Computed values

With HSE06 ΔSCF on r2SCAN+rVV10 geometries, we obtain for a surface O atom (bonded to Si, and to Al of the adsorbate; 0.3 Å below the adsorbate-free surface's top heavy atom) beside the adsorbed product of the step O-AlMe2* + H2O → O-AlMe(OH)* + CH4 (earlier: AlMe3 monomer binds at O-H and loses Me as CH4) on α-cristobalite SiO<sub>2</sub>(101) slab with single (Q3) silanols at a coverage of 4.9 nm⁻² (coverage 0.61 per nm²) (remark: its lab check passed, but had no case like this; the product may have lower forms) an O 1s core-level binding energy (CLBE, from the surface's pre-adsorption vacuum level, aligned to one measured peak) of 536.74 eV and an O 1s core-level shift with respect to the substrate line of -1.21 eV.